Computed values

tetragonal Y2CuZnAs2O2 (space group P-4m2) by r²SCAN => average second-order on-site IFC of Y atoms 190 N/m, average second-order on-site IFC of Cu atoms 59 N/m, average second-order on-site IFC of Zn atoms 88 N/m, average second-order on-site IFC of As atoms 113 N/m, average second-order on-site IFC of O atoms 188 N/m
monoclinic Li3Ba2TaN4 (space group C2/c) by r²SCAN => average second-order on-site IFC of Li atoms 69 N/m, average second-order on-site IFC of Ba atoms 94 N/m, average second-order on-site IFC of Ta atoms 656 N/m, average second-order on-site IFC of N atoms 188 N/m
La3AgSnS7 (space group P63) by r²SCAN => average second-order on-site IFC of Ag atoms 92 N/m, average second-order on-site IFC of La atoms 102 N/m, average second-order on-site IFC of Sn atoms 242 N/m, average second-order on-site IFC of S atoms 107 N/m
Zn4MnO5 (space group P3m1) by r2SCAN+U => average second-order on-site IFC of Zn atoms 172 N/m, average second-order on-site IFC of Mn atoms 176 N/m, average second-order on-site IFC of O atoms 196 N/m
CuAl5Se8 (space group C2) by r²SCAN => average second-order on-site IFC of Cu atoms 62 N/m, average second-order on-site IFC of Al atoms 168 N/m, average second-order on-site IFC of Se atoms 139 N/m
triclinic ZnSnF4 (space group P-1) by r²SCAN => average second-order on-site IFC of Zn atoms 165 N/m, average second-order on-site IFC of Sn atoms 132 N/m, average second-order on-site IFC of F atoms 88 N/m
VFe (space group Pm-3m) by r²SCAN => average second-order on-site IFC of V atoms 166 N/m, average second-order on-site IFC of Fe atoms 120 N/m
Sr2Sc2(B2O5)(BO3)2 (space group P-1) by r²SCAN => average second-order on-site IFC of Sr atoms 116 N/m, average second-order on-site IFC of Sc atoms 265 N/m, average second-order on-site IFC of B atoms 610 N/m, average second-order on-site IFC of O atoms 327 N/m
NaScSi2O6 (space group C2/c) by r²SCAN => average second-order on-site IFC of Na atoms 52 N/m, average second-order on-site IFC of Sc atoms 293 N/m, average second-order on-site IFC of Si atoms 728 N/m, average second-order on-site IFC of O atoms 325 N/m
tri-alpha-PbO2-type ZnTa2O6 by r²SCAN => average second-order on-site IFC of Zn atoms 128 N/m, average second-order on-site IFC of Ta atoms 478 N/m, average second-order on-site IFC of O atoms 233 N/m
monoclinic BiSe2 (space group C2/m) by r2SCAN+rVV10 => average second-order on-site IFC of Bi atoms 95 N/m, average second-order on-site IFC of Se atoms 95 N/m
CdZnTeSe (space group R3m) by r2SCAN+rVV10 => average second-order on-site IFC of Cd atoms 86 N/m, average second-order on-site IFC of Zn atoms 90 N/m, average second-order on-site IFC of Te atoms 121 N/m, average second-order on-site IFC of Se atoms 124 N/m